First-principles data

We ran r2SCAN+rVV10 on CuTiTeO5 (space group P21/c) and found that its highest magnetic moment on any atom is 0.66 μB, its magnetic polarization J is 0.00 T and its E(lowest non-FM order) − E(FM) is -14.2 meV per magnetic atom.